Calculations on rhombohedral MgCrN2 [R-3m] with the relaxation of a second structure type (r2SCAN) yield a computed shift in the Kohn–Sham gap upon conversion to the chalcopyrite polymorph of 0.00 eV and a ΔV/V0 (original phase → chalcopyrite) of 26.8 %.
With the relaxation of a second structure type (r2SCAN+rVV10), we obtain for monoclinic HgAuTe2 [C2/m] a computed shift in the Kohn–Sham gap upon conversion to the chalcopyrite polymorph of 0.00 eV and a ΔV/V0 (original phase → chalcopyrite) of 16.8 %.